Computed values

r2SCAN+rVV10 gives the reaction Si-Si + CH3OH → Si-OCH3 + H-Si of one molecule with one Si-Si bond in amorphous SiC:H with a hydrogen content of 42 at.% (simulation cell Si40C44H60) (2.4 Å bond (chosen for low TS and low product), Si attacked with 3 C and 1 Si neighbours, leaving Si with 3 C and 1 Si neighbours at 96°, 101° and 118° to the bond) (remark: not checked against measurements; the glass is a bond-switching model) an insertion energy of the intact molecule from the gas phase to a site beside the bond in the empty glass of -0.49 eV.
PBE0-D3(BJ) on r2SCAN+rVV10 geometries predicts that the reaction Si-O + H2 → Si-H + H-O of one molecule with one Si-O bond in a-SiO_x with x = 1.5 (simulation cell: Si44O66) (one representative site, d(Si–O) = 1.6 Å, ∠Si–O–Si = 156°, attacked Si bound to 4 O, leaving O to 2 Si) (remark: not checked against measurements; the glass is a bond-switching model) has an insertion energy of the intact molecule from the gas phase to a site beside the bond in the empty glass of 0.18 eV.
r2SCAN+rVV10 predicts that the reaction Si-O + H2S → Si-SH + H-O of one molecule with one Si-O bond in amorphous phase of Si2N2O (one representative site, d(Si–O) = 1.61 Å, ∠Si–O–Si = 163°, attacked Si bound to 1 O + 3 N, leaving O to 2 Si) (remark: not checked against measurements; a learned potential made the glass; other bonds change too) has an insertion energy of the intact molecule from the gas phase to a site beside the bond in the empty glass of 0.82 eV.